Simulation summary

Formula, Theory, q at E_F = E_VBM + E_g/2 [e], Sole stable charge state [e]
O_Se defect in freestanding single-layer 2H-WSe2 at +2% biaxial strain, dielectric-dependent range-separated hybrid r²SCAN, 0.00, 0.00